Computed values

At the HSE06 level, LiNbO2 (P63/mmc) (-1% biaxial strain in the (10-10) plane) shows a frequency of the lowest Γ-point optical mode (negative values denote imaginary frequencies) of 72.45 cm^-1.

At the r2SCAN+D3(BJ)-ATM level, Ca2ZrO4 (Pbam) shows a frequency of the lowest Γ-point optical mode (negative values denote imaginary frequencies) of 104.2 cm^-1, an orientationally averaged electronic relative permittivity εr,∞ of 3.836 and a long-wavelength refractive index n∞ averaged over polarisation directions of 1.958.

According to GGA-PBEsol, B1 indium(III) nitride (-3% [110] uniaxial strain) has a frequency of the lowest Γ-point optical mode (negative values denote imaginary frequencies) of 216.9 cm^-1.

At the GGA-PBEsol level, InAl3P4 (Pmm2) (lattice fixed to that of InAl3As4) shows a frequency of the lowest Γ-point optical mode (negative values denote imaginary frequencies) of 85.11 cm^-1.